Simulation summary

| Formula | Symmetry | System | Method | Remark | Substitution energy [eV] |
|---|---|---|---|---|---|
| A15 V3Ge | Pm-3n, no. 223 | As_Ge center, 1 out of 8 | r2SCAN | - | -0.63 |
| metacinnabar (mercury sulfide) | - | P_S center, 1 out of 16 | vdW-DF-cx | doubtful: it includes the strain energy of another functional's geometry | 1.41 |
| SrAgTeF | P4/nmm | Bi substituting for Te, 1 in 8 | r²SCAN+D3(BJ)-ATM | doubtful: it includes the strain energy of another functional's geometry | 1.86 |
| tetragonal WMoRhAl5 | P4/mmm, no. 123 | Cd_Al center (next to 6 Al, 2 Mo, 2 Rh and 2 W), 1 out of 20 | MACE-MPA-0 (machine-learned potential) | - | 0.49 |